Calculated properties

H-covered Si(001)-2×1, reaction SiHCl(g) + H* → SiH2Cl* (insertion in a surface bond) at a surface Ge atom next to Ge, 2.36 nm² cell; r2SCAN+rVV10; difference in zero-point energy between the transition state and the adsorbed state: -0.02 eV; ZPE(TS) − ZPE(separated reactants): 0.04 eV; ΔE_ZPE of adsorption, prior to reaction: 0.06 eV; change in the product's energy relative to the separated reactants on including ZPE: 0.11 eV
(2×1) Si(100) with H on every dimer atom, one each, etch step (*Ge)(*Si)(*SiH)SiF + HF(g) + H2O(g) → (*Si)(*SiH)SiF2 + *GeH + H2O(g) (HF breaking the Si-Ge back bond, with H2O as the proton's relay; Ge in place of one of the site's Si neighbours), cell area 1.18 nm²; r2SCAN+rVV10 (remark: the saddle covers only a later part of the step); ZPVE correction to the activation barrier from the adsorbed state: -0.11 eV; ΔZPE of the transition state relative to the separated reactants: 0.07 eV
hydroxylated α-cristobalite SiO2(101) with 4.9 single silanols per nm², reaction O-SiH(NMe2)2* + NH3 → O-SiH(NH2)(NMe2)* + HNMe2 (co-reactant's ligand exchange; following O-H* + SiH(NMe2)3 → O-SiH(NMe2)2* + HNMe2; the grafted Si is bonded to one O of the surface), surface supercell of 1.63 nm²; r2SCAN+rVV10 (remark: the saddle covers only a later part of the step; the saddle may be that of another motion); difference in zero-point energy between the transition state and the adsorbed state: -0.01 eV; ZPE(TS) − ZPE(separated reactants): 0.10 eV